DFT results

Ti6Ga2C (space group Fm-3m) | HSE | total magnetic moment per atom: 0.3 Bohr magnetons per atom
(100)-oriented intermetallic RuRh₈ surface (space group I4/mmm, tetragonal), d_slab = 16.0 Å | PET-OMat-S (machine-learned potential) | specific surface energy: 2.4 J m⁻²
Pd6Al5 (space group Immm), (001) surface, 12.9 Å film | HISS | E_vac − E_F: 4.9 eV
Sc₃RhGaAl₂Sn₂ (space group Amm2, orthorhombic) | r²SCAN | ρ_calc: 5.692 g/cc | mean nearest-neighbor separation: 2.682 angstrom | lattice parameter a: 4.152 angstrom | unit cell dimension b: 12.02 angstrom | unit cell dimension c: 7.000 angstrom | Sn–neighbour distance averaged over the 9 closest atoms: 2.918 angstrom
zirconium selenide Zr₅Se₄ (space group I4/m, tetragonal), (001)-oriented surface, d_slab = 7.2 Å | r²SCAN | E_vac − E_F: 3.3 eV
ruthenium nickel silicide RuNiSi (space group P3m1, trigonal), Pt_Ru defect (next to 5 Ni, 3 Ru and 6 Si), 8.33% Pt doping | HISS | density of states N(E) averaged over approximately E_F ± 0.4 eV: 0.346 states/eV per atom
RbLiZnTeS (space group C222₁, orthorhombic) | PBE0 | calculated VBM–CBM gap: 3.6 eV
stannite-type Cu₂HgSnSe₄, Hf_Sn defect, 1 in every 4 substituted | HSE | calculated maximum gap around the Fermi energy: 0.699 eV | calculated occupied-unoccupied gap: 0.699 eV; vs measured: undoped Cu2HgSnSe4 (stannite, I-42m): band gap 0.17 eV (300 K, direct)
rubidium nickel oxide Rb₄NiO₄ (space group C2/m, monoclinic), neutral V_Rb defect (4-fold site), 36-atom simulation cell | r²SCAN | density of states N(E) averaged over approximately E_F ± 0.4 eV: 0.433 states/eV per atom | spin polarization ratio near the Fermi energy: -88.45 % | total spin moment per cell: 9 μB | maximum spin magnetic moment on a single atom: 0.963 μB
(100)-oriented intermetallic PtAl₃ surface (space group Pnma, orthorhombic), d_slab = 10.2 Å | HSE | E_vac − E_F: 4.2 eV
magnesium molybdenum oxide Mg₃MoO₆ (space group R3, rhombohedral), neutral V_Mo defect, 70-atom simulation cell | LDA | total spin moment per cell: 6 μB | maximum spin magnetic moment on a single atom: 0.871 μB
Ti₂CGe (space group R3̄m, rhombohedral), W_Ti defect, 1 in every 14 substituted | LDA | density of states N(E) averaged over approximately E_F ± 0.4 eV: 0.568 states/eV per atom
chalcopyrite AgGaTe₂, Ni_Ag defect, 1 in every 8 substituted | GGA-PBEsol | substitution energy: 0.6 eV
Sr₄Ga₂SiGeN₂ (space group Pm, monoclinic) | SCAN (remark: doubtful: it includes the strain energy of another functional's geometry) | ΔH_f: -0.7 eV atom⁻¹
Co2PdNi (space group P-6m2) | GGA-PBEsol | V/N: 12 A^3/atom
tungsten arsenide WAs₂ (space group C2/m, monoclinic) | r2SCAN+rVV10 | density of states N(E) averaged over approximately E_F ± 0.4 eV: 0.378 states/eV per atom
MgSiPAs (space group Cc), (010) surface, 12.4 Å film | mTASK | ionization potential: 5.5 eV
tungsten aluminum oxide WAlO₄ (space group Cmmm, orthorhombic) | WC | density of states N(E) averaged over approximately E_F ± 0.2 eV: 0.198 states/eV per atom
ScAl2GaO6 (space group R3), Zn substituting for Al (site 2 of 2), 1 in 8 | r²SCAN | substitution energy: 6.1 eV
(100)-oriented intermetallic TiPdNiAu surface (space group I4̄m2, tetragonal), d_slab = 5.8 Å | r2SCAN+rVV10 | specific surface energy: 2.4 J m⁻²
AsP (space group P3m1, trigonal), freestanding sheet, 2-layer | r²SCAN (remark: doubtful) | ionization potential: 5.9 eV
YTeO (space group Cmce, orthorhombic) | SevenNet-0 (machine-learned potential) | Debye temperature from elastic wave velocities: 249.5 K
(010)-oriented intermetallic HfPt₃Pd₄ surface (space group Immm, orthorhombic), d_slab = 8.0 Å | GGA-PBEsol | specific surface energy: 2.2 J m⁻²
intermetallic ZnInSn (space group F4̄3m, cubic), Ga_Zn defect, 1 in every 8 substituted | r²SCAN | lattice parameter a: 6.638 angstrom | average bond length at the dopant site (8 nearest neighbors): 2.911 angstrom | relative change in volume per atom: 1.088 %